[PBEsol ΔSCF on r²SCAN+rVV10 geometries] pristine (001) facet of m-HfO2, surface Hf atom (bonded to 5 O, and to Cl of the adsorbate; 0.8 Å below the adsorbate-free surface's top heavy atom; one of 2 alike) beside reacted SiCl4 (split into Cl3Si (on Hf and O) and Cl (on Hf)), surface coverage 0.95 nm⁻² (remark: its lab check passed, but had no case like this; the surface is metastable, as it has a lower form; includes a rearrangement of the slab; other products may be lower; less sure for a transition metal in a compound): Hf 4f7/2 core-level shift with respect to the substrate line = -0.15 eV
[r²SCAN with semicore states] amorphous InGaO_x (In/Ga = 2/1), O atom (bonded to 2 In and 1 Ga at 1.85 to 2.12 Å), defect-free, melt-quenched sample 5 (remark: such values missed their lab check; a learned potential made the glass): ¹⁷O quadrupole coupling constant (C_Q) = 5.56 MHz
[RPBE] one Co adatom on the Al(111) surface biaxially compressed by 3% (remark: the same calculation in r2SCAN+rVV10 missed its lab check on metal adatoms; the adatom is metastable, as it's lower once it enters or rearranges the surface; functionals disagree on its spin): adatom adsorption energy, E_ads = E(slab+atom) − E(slab) − E(atom) = -3.016 eV
[DFT-r2SCAN] an O vacancy near the interface of amorphous HfO2 on amorphous In2O3, 5.0 Å into the amorphous In2O3 from interface 1, at a site bonded to 4 In, Fermi level at the VBM of amorphous In2O3, against O2 molecules (remark: one site in one model; the defect moves or rebonds away from this site; not converged with the cell's size; a lower structure may be missing; not checked against measurements): E_form(q = +2) = -1.32 eV
[rev-vdW-DF2] O2* → 2 O* on O-precovered Ir(211) (9.1 O/nm²), cell cross-section 1.09 nm^2 (remark: this method missed its lab check on clean surfaces' barriers; the layer has a lower arrangement that the search missed; the layer rearranges into a higher form than its reference, and a lower one may exist; the search may have missed a lower arrangement of the layer): transition-state energy relative to that on the clean surface, both referenced to the gas phase = 1.70 eV
[r²SCAN+rVV10//rev-vdW-DF2] atomic H on Al-terminated RuAl(100) with 14.9 Al per nm² preadsorbed, cell cross-section 1.07 nm^2 (remark: the same calculation in rev-vdW-DF2 missed its lab check on clean surfaces; the layer is metastable): ΔEf (vs. H2(g)) = -0.29 eV, change in adsorbate binding energy from the clean surface (positive = weakened, negative = strengthened) = -0.19 eV
[DFT-HSE06] zinc-blende BN, substitutional C impurity at the N site, spin-polarized, total moment 0 μB at charge state +1 and 1 μB at charge state 0: mass-weighted atomic displacement between the relaxed +1 and 0 charge states = 0.94 amu^½ Å, maximum atomic displacement between charge states +1 and 0 = 0.20 angstrom
[HISS] interstitial hydrogen near the interface of a HfO2 layer on In-terminated InAs(001), 6.2 Å into the InAs from interface 1, the upper cation-terminated (001) face of InAs against HfO2, bonded to 1 As at charge +1, bonded to 1 In at charge -1 (remark: one site in one model; one charge is only metastable; its depth differs with its charge; the same calculation in HSE06 missed its lab check): Fermi level position above the InAs VBM where the stable charge state changes between +1 and -1 = 1.06 eV, Fermi level position above the InAs VBM where the stable charge state changes between 0 and -1 = 0.71 eV
[DFT-r2SCAN] InGaZnO4 in P2/m, N on O's site next to Sn on In's site, with its cations ordered, on the In site with 6 O neighbours at a mean 2.19 Å and the O site with 1 Ga + 3 In neighbours at a mean 2.15 Å, net spin 1 μB at charge +3 and 2 μB at charge +2, in a metastable form at charge +2 (remark: it has rearranged away from the named sites; one charge is never the lowest (negative U); the pair isn't bound at some charges; this method missed its lab check): (+2/+3) defect level above the top of the valence band = 1.67 eV, (+2/+3) defect level below the bottom of the conduction band = 0.12 eV
[LDA on r²SCAN+rVV10 geometries] metal-ferroelectric-metal stack of (111)-oriented Pca2_1 Hf0.5Zr0.5O2 and Pt(111) electrodes at zero bias, 6 cation planes thick, ordered alloy, fcc Pt strained to fit the film, abrupt single-domain model, polarization counted from cubic fluorite, with 1/2 O removed for each outermost cation at its top interface (remark: not checked against measurements; an electrode reconstructed): ΔΦBn (mean of top and bottom interfaces, up minus down polarization) = 0.06 eV, excess energy of the P↑ state over the P↓ state = 0.11 J/m2
[HSE06 on r²SCAN geometries] amorphous In2O3, In atom (bonded to 5 O; 2.69 Å from the defect) at interstitial H (charge -1; as a hydroxyl; nearest metals In at 2.3 Å, In at 2.7 Å, In at 2.7 Å, In at 2.8 Å and In at 3.1 Å) (remark: such values missed their lab check, which had only other elements; a learned potential made the glass; it may ionize in a larger cell; metals trap two of the electrons, and in HSE06 such forms are almost never as stable as charge +1; includes a lasting rearrangement of the glass): indium-115 quadrupolar coupling C_Q = 162 MHz
[transition-state theory on PBE0-D3(BJ) on r²SCAN+rVV10 geometries] non-crystalline Ta2O5, one Kr atom (remark: not checked against measurements; a learned potential made the glass; uncertain by an order of magnitude or more; a real film may be far more permeable; in some cells one of the path's saddles is unconfirmed, so the barrier may be too low, or the energy may include a settling of the glass): lg P at 25 °C (permeability P in mol/(m·s·Pa), dilute permeant, median over 5 cells) = -76.4, lg P at 200 °C (permeability P in mol/(m·s·Pa), dilute permeant, median over 5 cells) = -53.5, lg P at 400 °C (permeability P in mol/(m·s·Pa), dilute permeant, median over 5 cells) = -41.9